First-principles data

Formula	Case	Method	Remark	Result
amorphous In-Ga-O with In:Ga = 3:1	O atom (neighbours Ga at 1.88 Å (which has 6 O), In at 2.20 Å (5 O), In at 2.25 Å (6 O), In at 2.26 Å (6 O); 2.52 Å from the defect) at interstitial H (charge -1; as H on metal; nearest metals In at 1.8 Å, In at 1.9 Å, In at 3.0 Å, In at 3.1 Å and In at 3.1 Å)	DFT (r2SCAN)	not checked against measurements; a learned potential made the glass; usually not the lowest form at this charge; without the cell's charged background, about 0.2 eV higher per unit of positive charge; with the core hole its sign may differ	O 1s binding energy shift in the initial-state approximation, relative to the O mean in the pristine film -0.50 eV; initial-state O 1s core-level binding energy shift relative to the same atom in the defect-free structure -0.93 eV
In-Ga-Zn oxide (amorphous, 2:3:1 metal atomic ratio)	O atom (bonded to 2 In and 1 Ga; 3.92 Å from the defect) at interstitial H (charge -1; as H on metal; nearest metals In at 1.9 Å, In at 2.0 Å, Ga at 2.7 Å, In at 3.1 Å and Zn at 3.2 Å)	DFT (r2SCAN)	not checked against measurements; a learned potential made the glass; usually not the lowest form at this charge; includes a lasting rearrangement of the glass; without the cell's charged background, about 0.2 eV higher per unit of positive charge; with the core hole its sign may differ	O 1s binding energy shift in the initial-state approximation, relative to the O mean in the pristine film -0.31 eV; initial-state O 1s core-level binding energy shift relative to the same atom in the defect-free structure 0.06 eV
amorphous In-Ga-O with In:Ga = 1:5	O atom (neighbours Ga at 1.90 Å (which has 4 O), Ga at 1.91 Å (4 O), In at 2.12 Å (5 O); 2.14 Å from the defect) at an O vacancy holding one H (charge +1; as H on metal; the missing O was bonded to 1 In and 2 Ga; nearest metals Ga at 1.7 Å, Ga at 1.8 Å, In at 2.6 Å, Ga at 3.3 Å and In at 3.7 Å)	DFT (r2SCAN)	not checked against measurements; a learned potential made the glass; without the cell's charged background, about 0.2 eV higher per unit of positive charge; with the core hole its sign may differ	O 1s binding energy shift in the initial-state approximation, relative to the O mean in the pristine film 0.42 eV; initial-state O 1s core-level binding energy shift relative to the same atom in the defect-free structure 0.65 eV
amorphous In-Ga oxide (In:Ga = 2:1)	O atom (neighbours Ga at 1.89 Å (which has 5 O), Ga at 1.98 Å (5 O), In at 2.12 Å (5 O)), defect-free, quenched sample 6	DFT (r2SCAN)	not checked against measurements; a learned potential made the glass	O 1s binding energy shift in the initial-state approximation, relative to the O mean in the pristine film -0.16 eV
amorphous In-Ga-O with In:Ga = 1:1	O atom (bonded to 2 In and 1 Ga; 2.25 Å from the defect) at an O vacancy (charge +2; the missing O was bonded to 1 In and 2 Ga; nearest metals Ga at 2.1 Å, In at 2.3 Å, Ga at 2.4 Å, Ga at 3.0 Å and In at 3.5 Å)	DFT (r2SCAN)	not checked against measurements; a learned potential made the glass; without the cell's charged background, about 0.2 eV higher per unit of positive charge; with the core hole its sign may differ	O 1s binding energy shift in the initial-state approximation, relative to the O mean in the pristine film 0.13 eV; initial-state O 1s core-level binding energy shift relative to the same atom in the defect-free structure 0.49 eV
In-Ga-Zn oxide (amorphous, 2:1:3 metal atomic ratio)	O atom (bonded to 1 In and 2 Ga; 2.74 Å from the defect) at an O vacancy holding one H (charge -1; as H on metal; the missing O was bonded to 1 In and 3 Zn; nearest metals Zn at 2.0 Å, Zn at 2.2 Å, In at 2.2 Å, Zn at 2.4 Å and Zn at 3.2 Å)	DFT (r2SCAN)	not checked against measurements; a learned potential made the glass; it may ionize in a larger cell; metals trap two of the electrons, and in HSE06 such forms are almost never as stable as charge +1; without the cell's charged background, about 0.2 eV higher per unit of positive charge; with the core hole its sign may differ	O 1s binding energy shift in the initial-state approximation, relative to the O mean in the pristine film 0.42 eV; initial-state O 1s core-level binding energy shift relative to the same atom in the defect-free structure 0.15 eV
amorphous Ga-Zn-O with Ga:Zn = 1:2	O atom (bonded to 2 Ga and 1 Zn; to 1 Ga and 3 Zn without the defect; 3.47 Å from the defect) at an O vacancy holding one H (charge +1; as H on metal; the missing O was bonded to 1 Ga and 3 Zn; nearest metals Zn at 1.7 Å, Zn at 2.3 Å, Zn at 2.5 Å, Zn at 2.6 Å and Ga at 3.3 Å)	DFT (r2SCAN)	not checked against measurements; a learned potential made the glass; includes a lasting rearrangement of the glass; without the cell's charged background, about 0.2 eV higher per unit of positive charge; with the core hole its sign may differ	O 1s binding energy shift in the initial-state approximation, relative to the O mean in the pristine film -0.58 eV; initial-state O 1s core-level binding energy shift relative to the same atom in the defect-free structure -0.62 eV
amorphous Ga-Zn-O with Ga:Zn = 1:5	O atom (bonded to 4 Zn; to 5 Zn without the defect; 2.56 Å from the defect) at an O vacancy (charge 0; the missing O was bonded to 1 Ga and 2 Zn; nearest metals Zn at 1.6 Å, Zn at 1.6 Å, Ga at 2.4 Å, Zn at 2.7 Å and Zn at 2.8 Å)	DFT (r2SCAN)	not checked against measurements; a learned potential made the glass; with the core hole its sign may differ	O 1s binding energy shift in the initial-state approximation, relative to the O mean in the pristine film 0.20 eV; initial-state O 1s core-level binding energy shift relative to the same atom in the defect-free structure 0.02 eV
In-Ga-Zn oxide (amorphous, 3:2:1 metal atomic ratio)	O atom (bonded to 1 In, 1 Ga and 1 Zn; 3.85 Å from the defect) at interstitial H (charge -1; as H on metal; nearest metals In at 1.8 Å, In at 2.2 Å, Zn at 2.8 Å, In at 3.2 Å and Ga at 3.4 Å)	DFT (r2SCAN)	not checked against measurements; a learned potential made the glass; usually not the lowest form at this charge; without the cell's charged background, about 0.2 eV higher per unit of positive charge; with the core hole its sign may differ	O 1s binding energy shift in the initial-state approximation, relative to the O mean in the pristine film -0.19 eV; initial-state O 1s core-level binding energy shift relative to the same atom in the defect-free structure -0.19 eV
amorphous Ga-Zn oxide (Ga:Zn = 1:1)	O atom (bonded to 2 Ga and 1 Zn; 2.88 Å from the defect) at an O vacancy holding one H (charge -1; as H on metal; the missing O was bonded to 2 Ga and 1 Zn; nearest metals Ga at 1.2 Å, Ga at 1.8 Å, Zn at 2.1 Å, Ga at 3.4 Å and Ga at 3.7 Å)	DFT (r2SCAN)	not checked against measurements; a learned potential made the glass; metals trap two of the electrons; without the cell's charged background, about 0.2 eV higher per unit of positive charge; with the core hole its sign may differ	O 1s binding energy shift in the initial-state approximation, relative to the O mean in the pristine film -0.05 eV; initial-state O 1s core-level binding energy shift relative to the same atom in the defect-free structure -0.23 eV
In-Ga-Zn oxide (amorphous, 3:1:1 metal atomic ratio)	O atom (bonded to 3 In and 1 Zn; 2.53 Å from the defect) at an O vacancy holding one H (charge +1; as H on metal; the missing O was bonded to 4 In; nearest metals In at 2.1 Å, In at 2.3 Å, In at 2.3 Å, In at 2.5 Å and In at 3.1 Å)	DFT (r2SCAN)	not checked against measurements; a learned potential made the glass; without the cell's charged background, about 0.2 eV higher per unit of positive charge; with the core hole its sign may differ	O 1s binding energy shift in the initial-state approximation, relative to the O mean in the pristine film 0.58 eV; initial-state O 1s core-level binding energy shift relative to the same atom in the defect-free structure 0.30 eV
In-Ga-Zn oxide (amorphous, 2:1:2 metal atomic ratio)	O atom (bonded to 2 In and 1 Ga; 3.81 Å from the defect) at interstitial H (charge -1; as a hydroxyl; nearest metals Zn at 2.6 Å, Zn at 2.7 Å, In at 2.7 Å, Ga at 3.0 Å and Zn at 3.2 Å)	DFT (r2SCAN)	not checked against measurements; a learned potential made the glass; it may ionize in a larger cell; metals trap two of the electrons, and in HSE06 such forms are almost never as stable as charge +1; includes a lasting rearrangement of the glass; without the cell's charged background, about 0.2 eV higher per unit of positive charge; with the core hole its sign may differ	O 1s binding energy shift in the initial-state approximation, relative to the O mean in the pristine film 0.06 eV; initial-state O 1s core-level binding energy shift relative to the same atom in the defect-free structure 0.04 eV
amorphous Ga-Zn oxide (Ga:Zn = 2:1)	O atom (bonded to 3 Ga; 3.32 Å from the defect) at an O vacancy holding one H (charge +1; as H on metal; the missing O was bonded to 2 Ga and 2 Zn; nearest metals Ga at 2.2 Å, Zn at 2.4 Å, Ga at 2.4 Å, Zn at 2.6 Å and Ga at 3.5 Å)	DFT (r2SCAN)	not checked against measurements; a learned potential made the glass; without the cell's charged background, about 0.2 eV higher per unit of positive charge; with the core hole its sign may differ	O 1s binding energy shift in the initial-state approximation, relative to the O mean in the pristine film 0.14 eV; initial-state O 1s core-level binding energy shift relative to the same atom in the defect-free structure -0.93 eV
amorphous In-Zn-O with In:Zn = 5:1	O atom (bonded to 4 In; 2.53 Å from the defect) at an O vacancy holding two H (charge 0; as two H on metals; the missing O was bonded to 3 In; nearest metals In at 2.0 Å, In at 2.3 Å, In at 2.5 Å, Zn at 2.9 Å and In at 3.4 Å)	DFT (r2SCAN)	not checked against measurements; a learned potential made the glass; with the core hole its sign may differ	O 1s binding energy shift in the initial-state approximation, relative to the O mean in the pristine film 0.01 eV; initial-state O 1s core-level binding energy shift relative to the same atom in the defect-free structure -0.47 eV
amorphous In-Ga oxide (In:Ga = 1:2)	O atom (bonded to 2 In and 1 Ga; 2.39 Å from the defect) at interstitial H (charge -1; as H on metal; nearest metals Ga at 1.8 Å, In at 2.0 Å, In at 2.7 Å, Ga at 3.2 Å and In at 3.4 Å)	DFT (r2SCAN)	not checked against measurements; a learned potential made the glass; usually not the lowest form at this charge; without the cell's charged background, about 0.2 eV higher per unit of positive charge; with the core hole its sign may differ	O 1s binding energy shift in the initial-state approximation, relative to the O mean in the pristine film -0.02 eV; initial-state O 1s core-level binding energy shift relative to the same atom in the defect-free structure -0.37 eV
amorphous In-Ga-Zn oxide (In:Ga:Zn = 3:1:2)	O atom (bonded to 2 In and 2 Zn; 3.25 Å from the defect) at an O vacancy (charge 0; the missing O was bonded to 3 In and 1 Ga; nearest metals In at 1.5 Å, Ga at 1.8 Å, In at 2.3 Å, In at 2.4 Å and Zn at 3.0 Å)	DFT (r2SCAN)	not checked against measurements; a learned potential made the glass; it may ionize in a larger cell; with the core hole its sign may differ	O 1s binding energy shift in the initial-state approximation, relative to the O mean in the pristine film -0.43 eV; initial-state O 1s core-level binding energy shift relative to the same atom in the defect-free structure 0.04 eV